DFT results

## Ga₄B₃As₇ in Cm, zinc substitutional on gallium (ZnGa) (site 3 of 4), 1 out of 12
r²SCAN results
remark: doubtful
net spin moment of the cell: 0.250 μB
largest spin moment on one atom: 0.026 μB

## PtAu in P6₃/mmc, (101̄0) surface, d_slab = 7.3 Å
HISS results
remark: doubtful: it includes the strain energy of another functional's geometry
surface energy: 1.25 J/m2

## MnCo₂Ga₃ in P4/mmm, (110) surface, d_slab = 7.8 Å
r²SCAN results
remark: doubtful
net moment: 0.71 μB/atom

## HgZnSTe in P2
rVV10 results
calculated widest gap near the Fermi level: 0.475 eV
calculated gap between filled and empty levels: 0.475 eV

## Hf2WTiO8 in C2, S substituting for O (next to 2 Hf and 1 W), 1 in 24
rMS-RPBEl results
remark: doubtful: the cells may differ in a second way, such as a distortion that only some of them made, so their differences needn't come from the stated change
density of states within about 0.4 eV of the Fermi level: 0.280 states/eV per atom
spin polarisation near the Fermi level: 71.96 %
largest spin moment on one atom: 1.481 μB

## GdP₅ in P2₁/m
TASK results
largest spin moment on one atom: 6.794 μB

## MoMnGaN in P3̄m1
PBEsol+DMFT results
largest lasting moment of a d shell in the paramagnet: 1.762 μB
largest instantaneous moment of a d shell: 2.528 μB

## NbMoAlC in P6₃mc, vanadium substitutional on molybdenum, 1 out of 8
GGA-PBEsol results
density of states within about 0.4 eV of the Fermi level: 0.447 states/eV per atom

## W₅Mo in C2/m, (110) surface, d_slab = 6.0 Å
PET-OMat-S (machine-learned potential) results
surface energy: 3.50 J/m2

## BaCa₂Mg, (110)-oriented slab, with a thickness of about 12 Å, orientation given in the ordered crystal's own axes
r²SCAN results
calculated band gap: 0.00 eV

## Sb₂SeTe₂ in P2/m, two-dimensional (2D) nanosheet, 2 monolayers
PET-OMAD-S+D3(BJ) (machine-learned potential) results
cleavage energy: 0.78 J/m2

## RbCaBrI2 in P21/m, (010) surface, 6.9 Å film
GGA-PBEsol results
calculated smallest direct gap: 3.495 eV